Q: What does r2SCAN with a full core hole give for an O atom (neighbours Ga at 1.86 Å (which has 4 O), Zn at 1.93 Å (4 O), In at 2.11 Å (5 O)) in amorphous InGaZnO$_4$ (defect-free, melt-quenched sample 8, broadened by 1 eV, energy scale aligned to the experimental peak of ZnO) (remark: such values missed their lab check; a learned potential made the glass)?
A: The O K-edge absorption onset at a cross section of 0.25 Mb is 531.56 eV, the intensity-weighted mean energy of the O K-edge absorption (528–548 eV) is 538.95 eV, the O K-edge XAS peak position (1st of 3 peaks) is 533.0 eV, the energy of the 2nd of 3 peaks in the O K-edge XANES is 536.2 eV and the hν at O K-edge XAS peak 3 of 3 is 545.7 eV.